Calculated properties

transition state for the gas-phase ligand-exchange reaction RuOF4 + SiH(CH3)3 → RuH(O)F3 + SiF(CH3)3, on the singlet surface by ωB97X-D3(BJ) => breaking Ru–F bond length 1.98 angstrom, Mayer bond order for the Ru-F bond being cleaved 0.54, breaking Si–H bond length 1.62 angstrom, Mayer bond order for the Si-H bond being cleaved 0.42, Ru-H distance (forming bond) 1.76 angstrom, MBO of the forming Ru–H bond 0.46
RuF5 + SiH(CH3)3 → RuHF4 + SiF(CH3)3 (gas-phase ligand exchange) by ωB97X-D3(BJ) => reacting Ru-F bond length in reactant 1 1.83 angstrom, Ru-F Mayer BO (reacting bond, reactant 1) 0.89, atomic charge of Ru in the first reactant from Hirshfeld population analysis 1.02 e, length of the reacting Si–H bond in the second reactant 1.49 angstrom, Mayer bond order of the second reactant's reacting silicon–hydrogen bond 0.94, Hirshfeld charge of the silicon atom in the second reactant 0.36 e